Computed values

| Compound | Space group | System | Method | Remark | Result |
|---|---|---|---|---|---|
| atomic Zn adsorbed on Rh(111) | - | - | r2SCAN+rVV10//rev-vdW-DF2 | the same calculation in rev-vdW-DF2 missed its lab check; the slab's lower magnetic state isn't used | chemisorption or physisorption energy (negative if bound) -2.13 eV; formation energy relative to Zn(s) -0.45 eV |
| reaction TiI* → Ti* + I* on Si-terminated C54-TiSi2(111) precovered with 8.8 Si per nm² | - | simulation cell of 1.36 nm² in the surface plane | rev-vdW-DF2 | this method missed its lab check on clean surfaces' barriers; no saddle was found on the path | maximum energy along the proposed reaction path, relative to the adsorbed reactant 0.89 eV; maximum of the proposed path's energy profile (separately adsorbed products set to zero) 0.15 eV; E_top − E_top(clean surface) for the proposed reaction path, both vs. gas phase -0.07 eV |
| interstitial O in amorphous In-Ga oxide (In:Ga = 1:1) | - | at a site where it rests at charge 0 as a peroxide ion, with O bonded to Ga at 1.90 Å, In at 2.18 Å, In at 2.53 Å, and O bonded to In at 2.13 Å, In at 2.43 Å | HSE | a learned potential made the glass; not checked against measurements, and a related check on crystals missed; a single hole may be bound too weakly; one site in one model | correlation energy U -0.44 eV |
| beta-Si3N4 | P63/m | C on N's site next to C on Si's site, charge +2, spin 1/2, on the N site with 3 Si at a mean 1.73 Å, about Cs symmetry, nucleus: Si with 4 N at 1.71 to 1.74 Å, 2.78 Å from the atom with the most spin, mean of 2 alike | HSE | - | Voronoi spin population of the atom 0.021 electrons; s-orbital spin population in the atom's PAW sphere 0.008 electrons; PAW-sphere p spin population of the atom 0.013 electrons; atomic d spin population ρd (PAW sphere) 0.003 electrons |
| the reaction AlH2(acac)* → AlH2* + acac* on Cu(111) | - | acac: acetylacetonate | r2SCAN+rVV10//rev-vdW-DF2 | this method puts whole depositions too far uphill | reaction energy with each species adsorbed separately 1.85 eV |
| aqueous cleavage of the Si-O bond of Si(C2H5)(OH)2-OSiH3 (a cluster model of a low-k film or a silane's monolayer) by water | - | 3 additional explicit water molecules, pure water, associative mechanism | r2SCAN-D4/SMD//B3LYP-D4 | this method missed its lab check; in ωB97M-V/SMD it lies below a neighboring minimum, so is no barrier from that side | free energy of TS1 with respect to the isolated reactants at 25 °C (Si–O formation with 2 H transfers) 88.5 kJ mol⁻¹; free-energy change from the separated reactants to the second transition state (Si–O bond scission accompanied by hydrogen transfer) at 25 °C 95.4 kJ mol⁻¹ |
| the gas-phase dissociative electron attachment e⁻ + MoO2FCl → MoOFCl⁻ + O | - | - | B2GP-PLYP-D3(BJ)//ωB97X-D3(BJ) | not checked against measurements | thermochemical threshold Eth(0 K) 4.63 eV |
| breakdown of IrH(PF₃) already adsorbed on iridium (111) into IrH* and PF₃* | - | - | optB88-vdW//rev-vdW-DF2 | the same calculation in rev-vdW-DF2 missed its lab check; an earlier saddle may be higher | activation energy from the adsorbed reactant 0.72 eV |
| Mo_Si defect 0.6 Å beneath the Co/Si-terminated (100) surface of CoSi | - | - | r2SCAN+rVV10 on rescaled rev-vdW-DF2 geometries | the same calculation in rev-vdW-DF2 missed its lab check on pure metals; the slab may have a lower magnetic state | solute segregation energy (zero at the corresponding site 4.4 Å deep, negative where this site is more stable) -0.57 eV |
| Mo-site Si in the (112)[11̄0] symmetric tilt GB of MoSi₂ (C11b) | - | 1.22 solute atoms/nm² | RPBE | not checked against measurements | segregation energy from the same sort of site in bulk MoSi₂ (negative if bound) at the most stable site -2.52 eV |
| hydrogen-covered 4H-SiC(0001) | - | reaction Al(CH3)3(g) + H* → Al(CH3)2* + CH4(g) (exchange with a surface group; the two bonds swap partners) at a surface Si atom, 0.98 nm² slab cell | transition-state theory on RPBE//r2SCAN+rVV10 | not checked against measurements | lg(r/s⁻¹) per free surface site, gas → TS, 1 Torr, 1100 °C -7.9; lg(r/s⁻¹) per free surface site, gas → TS, 1 Torr, 1350 °C -6.6; lg(r/s⁻¹) per free surface site, gas → TS, 1 Torr, 1600 °C -5.6 |
| gas-phase dissociative ionization e⁻ + BH2(NMe2) → BH2⁺ + NMe2 + 2 e⁻ | - | - | CCSD(T)//ωB97X-D3(BJ) | not checked against measurements | thermochemical threshold Eth(0 K) 13.89 eV |
| amorphous In-Ga-Zn oxide (In:Ga:Zn = 1:3:2) | - | Zn atom (bonded to 4 O at 1.92 to 2.22 Å), defect-free, quenched sample 7 | r2SCAN with semicore states | such values missed their lab check; a learned potential made the glass | zinc-67 quadrupolar coupling C_Q 37.8 MHz |
| one Mn atom on free-standing monolayer h-BN with a six-atom hole (one ring) whose 6 rim atoms each carry one H | - | where it lands, in a periodic sheet of 72 atoms | r2SCAN+rVV10 | - | E_HOMO − E_vac (atom side) -4.54 eV; LUMO level, with the atom-side vacuum level as zero -2.75 eV |
| pristine W(110) | - | reaction HfCl4 → HfCl3* + Cl* at a full inhibitor layer of CF3COOH (bound by CF3COOH → C2OF3* + O* + ½ H2; 3.4 per nm²), less one molecule per cell,, lateral cell area: 1.48 nm² | rev-vdW-DF2//r2SCAN+rVV10 | not checked against measurements | ΔE, separated reactants → adsorbed products -1.76 eV |
| gaseous Rh(NMe2)3 | - | name: tris(dimethylamido)rhodium | B2GP-PLYP-D3(BJ)//ωB97X-D3(BJ) | not checked against measurements | vertical IP 6.59 eV; AEA 0.22 eV; E(neutral) − E(anion) at the anion's equilibrium geometry 1.62 eV |
| one molecule of HF on a pristine free-standing double layer of hexagonal SiO₂ | - | in its well within the opening | HSE06-D3(BJ) on r2SCAN+rVV10 geometries | - | calculated HOMO–LUMO gap at the Γ point in a periodic sheet of 84 atoms 7.36 eV |
| wurtzite ZnO(101̄0) slab with 8.9 hydrogen atoms adsorbed per square nanometer of its initially bare face | - | lateral cell area of 1.34 nm² | RPBE//r2SCAN+rVV10 | - | vacuum-level shift ΔE_vac from the unmodified surface, with the slab-interior potential as reference 0.58 eV |
| the aqueous cleavage of the Ge-H bond of GeH(GeH3)2-H (a cluster model of germanium) by water (helped by ethylenediamine) | - | 3 further explicit waters, etchant at 1 mol/L, associative path | ωB97M-V/C-PCM//B3LYP-D4 | this method missed its lab check; no saddle was found, so a constrained structure stands in for it | ΔG‡(TS2) with respect to the separated reactants for Ge–H bond scission at 25 °C 162.7 kJ mol⁻¹ |
| titanium monosilicide | No. 62 | Ge_Ti | RPBE + defect scattering theory | not checked against measurements; only the initial slope, as a whole at.% may add far less | average residual resistivity per at.% over crystal directions, dilute limit 64.3 μΩ cm per at.% |
| diamond cubic silicon | - | Ti_Si, 1 × 10²⁰ neutral defects per cubic centimeter | HSE06 (partly with r2SCAN force constants) + T-matrix and Boltzmann transport | the same calculation in r2SCAN missed its lab check; from a small supercell, whose images affect the defect strongly | decrease in the lattice contribution to the thermal conductivity at 300 K 55 %; excess thermal resistivity at 300 K 7.1 m K/kW |
| hydroxylated monoclinic HfO₂(1̄11) with terminal and bridging OH densities of 2.3 and 2.3 nm⁻² respectively | - | band of the bend of OH bonded to two Hf (the 2nd highest in wavenumber of 4 such; one mode per cell) at the reacting site before the step (O)2HfCl2* + H2O → (O)2HfCl(OH)* + HCl (earlier: HfCl4 binds at O-H and loses Cl as HCl, then the grafted group loses Cl as HCl to another O-H), lateral cell size 1.3 nm² | GGA-PBEsol | not checked against measurements | out-of-plane IR intensity per cell 4.2 km/mol |
| boron–iodine neutral-atom pair in isolation | - | lowest unrestricted SCF solution located | scalar-relativistic PBE0 | unlike r2SCAN's | 2M_S at R = 0.5 Å 0.00; 2M_S at R = 1 Å 0.00 |
| In in place of one Ni atom 0.5 Å below the Ni/Si-terminated NiSi(111) surface | - | axes b < a < c | BEEF-vdW on rescaled rev-vdW-DF2 geometries | the same calculation in rev-vdW-DF2 missed its lab check on pure metals; a host atom moved far off its site; reference state: metastable, as a structure with a displaced host atom lies over 1 eV lower | solute segregation energy (zero at the corresponding site 4.0 Å deep, negative where this site is more stable) -2.95 eV |
| amorphous multicomponent oxide with In, Ga and Zn cations in a mole ratio of 2:2:1 | - | O atom (bonded to 1 In and 2 Ga at 1.85 to 2.15 Å), pristine, quenched model 6 | r²SCAN | such values missed their lab check; a learned potential made the glass | ¹⁷O NMR quadrupolar coupling parameter C_Q 5.00 MHz; η (EFG) 0.43 |
| the second transition state in the aqueous cleavage of the Ge-Si bond of GeH-Si at a corner of a ten-atom cage cut from silicon and capped with H, as on a (111) face, with Si elsewhere (a cluster model of SiGe) by F⁻ | - | 3 further explicit waters, etchant at 1 mol/L, direct path with no adduct; at this point: H transfer | ωB97M-V/SMD//B3LYP-D4 | - | q_IAO(central Ge) 0.52 e; intrinsic atomic orbital (IAO) charge of the departing silicon -0.09 e |
| Ba1 Se3 Ta1 | No. 194 | structure optimized with r2SCAN | r²SCAN | without dispersion, so weakly bound layers or chains may lie too far apart | specific Sharvin conductance, (0001) plane 0.209 ×10¹⁵ S/m²; specific Sharvin conductance, (101̄0) plane 0.104 ×10¹⁵ S/m²; specific Sharvin conductance, (112̄0) plane 0.107 ×10¹⁵ S/m²; specific Sharvin conductance, (101̄1) plane 0.179 ×10¹⁵ S/m² |
| aqueous conversion of [TiO(C2H3O2)2(H2O)2] (distorted pentagonal bipyramidal, singlet, ligand bound by 4 carboxyl O) to [Ti(C2H3O2)(C2H4O2)(OH)3] (octahedral, singlet, ligand bound by 3 carboxyl O, protonated at carboxyl O) | - | balanced by liquid water; ligand, in any protonation state: acetate | LC-ωPBE-D3(BJ)/SMD//B3LYP-D4 with no outer waters | not checked against measurements | standard-state Gibbs free energy change (25 °C) 10.9 kJ mol⁻¹ |
| amorphous multicomponent oxide with In, Ga and Zn cations in a mole ratio of 2:1:1 | - | O atom (bonded to 1 In, 1 Ga and 1 Zn at 1.81 to 2.04 Å), pristine, quenched model 5 | r2SCAN with semicore states | such values missed their lab check; a learned potential made the glass | ¹⁷O NMR quadrupolar coupling parameter C_Q 4.01 MHz |
| monolayer In₂S₃ in the α-In₂Se₃ structure | - | under -4% biaxial strain, homogeneous polarization switching with fixed lattice constants | LDA | not checked against measurements; rough | barrier out of a deeper well on the path 168 meV per 5-atom cell |
| *(CH₃)₃CN + *O → *CH₃C(CH₂)(CH₃)N + *OH on Mo(321) | - | - | r2SCAN+rVV10//rev-vdW-DF2 | not checked against measurements | reaction energy with each species adsorbed separately 0.07 eV |
| (Mg, Nb) co-doped monoclinic ZrO₂ (P21/c) with 3.12% Mg and 6.25% Nb on the cation sites | - | fully relaxed, single Zr₂₉Nb₂MgO₆₄ SQS | LDA | - | tr(ε^S)/3 (static, relative) 20.3; smallest principal static relative permittivity, strain-clamped 16.4; ε2^S (static, ε1^S ≤ ε2^S ≤ ε3^S, principal values) 21.2; largest principal static dielectric constant at fixed strain 23.2 |